Simulation summary

Crystal & Functional & Remark & Result \\
\hline
surface-bound SiN(CH$_{3}$)$_{2}$ on silicon-terminated tetragonal WSi$_{2}$(112) & rev-vdW-DF2 & this method missed its lab check & energy of formation from CH$_{4}$(g), NH$_{3}$(g), SiH$_{4}$(g) and H$_{2}$(g) 0.82 eV \\
NH$_{2}$ adsorbate on a Mo/Si-terminated (110) slab of tetragonal MoSi$_{2}$ & optB88-vdW//rev-vdW-DF2 & the same calculation in rev-vdW-DF2 missed its lab check & E$_{form}$ using NH$_{3}$ gas and H$_{2}$ gas as references -0.91 eV \\
CH2C adsorbed on Al/Co-terminated CoAl(110) & rev-vdW-DF2 & this method missed its lab check & E$_{form}$ using CH$_{4}$ gas and H$_{2}$ gas as references 1.71 eV \\
Co/Si-terminated CoSi(100) with adsorbed SiN(CH$_{3}$)$_{2}$ & optB88-vdW//rev-vdW-DF2 & the same calculation in rev-vdW-DF2 missed its lab check & energy of formation from CH$_{4}$(g), NH$_{3}$(g), SiH$_{4}$(g) and H$_{2}$(g) 0.74 eV \\